DFT results

CdHgSTe (Pmm2) (+0.8% equibiaxial strain in (001)) was studied in DFT-HSE06, where its theoretical Eg equals 0.3 eV. Within mBEEF, Cd2Si2PSb3 (C2) is found to have a theoretical Eg of 0.8 eV. Cu2CrInO4 (C2/m) was studied in r²SCAN0 (remark: not the ground state), where its theoretical Eg equals 3.2 eV. Cu2NiSiS3Te (Cm) was studied in DFT-r2SCAN, where its theoretical Eg equals 0.0 eV. GeO2 (I41/amd) was studied in DFT-PBEsol, where its theoretical Eg equals 2.4 eV. Measurements on GeO2 (rutile, P42/mnm) find a band gap of 4.68 eV. ScZrSi2Sb2 (P4mm) was studied in DFT-HSE06, where its theoretical Eg equals 0.0 eV. Within DFT-HSE06, CuAlS2 (P-4m2) (at 9 GPa) is found to have a theoretical Eg of 2.9 eV. Experiment gives CuAlS2 (chalcopyrite, I-42d) at ambient pressure a band gap of 3.49 eV (direct). PtIr2CuAl4 (P4mm) was studied in DFT-HSE06, where its theoretical Eg equals 0.0 eV. 2H-aluminum monophosphide was studied in DFT (LDA), where its theoretical Eg equals 1.8 eV. Experimentally, AlP (F-43m) has a band gap of 2.43 eV. Within M06, Mg2ZnO3 (P-6m2) (+1% equibiaxial strain in (0001)) is found to have a theoretical Eg of 4.3 eV. Within MS-PBEl, MgTi5 (P-6m2) is found to have a theoretical Eg of 0.0 eV. InS (Pnnm) was studied in DFT-HSE06 (remark: doubtful: the result may owe much to the strain of another method's geometry), where its theoretical Eg equals 2.2 eV. Experiment gives it a band gap of 2.07 eV (β, orthorhombic, indirect).